Calculated properties

ωB97X-D3(BJ) predicts that gaseous AgBr⁻ (doublet, anion of: silver monobromide) has a distance between the silver and bromine atoms of 2.579 angstrom.
PBE0-D3(BJ) predicts that gaseous [AgBr]2 has an Ag-Br bond distance, center to ligand of 2.596 angstrom, an IAO partial charge of the central Ag atom of 0.59 e, a q_Bader(Ag), central atom of 0.50 e and a M···M distance (M = central atom) of 2.785 angstrom.